crystal, space group, functional, remark, ΔEf [eV atom⁻¹], experimental value
In₄AlP₂Sb₃, "C2, No. 5", HSE06, doubtful: it includes the strain energy of another functional's geometry, -0.28, -
niobium tantalum germanide NbTaGe, "I4/mmm, No. 139", PET-OMat-S (machine-learned potential), -, -0.30, -
Sr₂BiSbO₂Te₃, "Cm, No. 8", SevenNet-l3i5 (machine-learned potential), -, -1.38, -
Ga5SiTe4, I4/m, PBEsol, -, -0.10, -
Mo-Al compound Mo₆Al₇, "R3̄m, No. 166", PET-OMat-S (machine-learned potential), -, -0.11, -
SnGe4Pb7, P3m1, r²SCAN, -, 0.25, -
Mn₅HgSe₃Te₃, "P3m1, No. 156", r²SCAN, doubtful: it includes the strain energy of another functional's geometry, -0.60, -
NiAs-type PtSn, -, TM, -, -0.60, "formation enthalpy -117 kJ/mol, or -0.607 eV/atom (NiAs type, 298 K)"